Computed values

formula & symmetry & case & method & relative contribution of atomic layer 6 from the top (silicon) to the ballistic conductance [%] & relative contribution of atomic layer 7 from the top (silicon) to the ballistic conductance [%] & relative contribution of atomic layer 8 from the top (silicon) to the ballistic conductance [%] & relative contribution of atomic layer 9 from the top (silicon) to the ballistic conductance [%] & relative contribution of atomic layer 10 from the top (titanium) to the ballistic conductance [%] & relative contribution of atomic layer 11 from the top (titanium) to the ballistic conductance [%] \\
\hline
TiSi$_{2}$ & Fddd, orthorhombic & freestanding 1.24 nm (111) film, axes labelled so that a is shortest and c longest, 20-layer slab, both surfaces Si-terminated, cut plane 0.28 Å above the next Si layer, 4.4 F atoms/nm² in an ordered overlayer on the upper surface, T = 300 K, transport along [1$\bar{1}$0], atomic-sphere projection & r2SCAN meta-GGA & 1.4 & 1.2 & 1.2 & 1.2 & 10.7 & 10.8 \\